Calculated properties

At the DFT (r2SCAN) level, Ag₂Pt₃O₈ (space group C2/m, #12) (remark: may be too low, without LO-TO splitting) shows a maximum phonon wavenumber of 628 cm^-1. At the DFT (r2SCAN) level, KLaTiO4 (space group P4/nmm) shows a maximum phonon wavenumber of 887 cm^-1, a frequency of the highest longitudinal optical (LO) mode at the Γ point of 887 cm^-1, a mean phonon frequency of 308 cm^-1, a T_D derived from the average phonon frequency of 591 K, a largest phonon band gap of 67 cm^-1 and a zero-point energy correction of 57.3 meV/atom.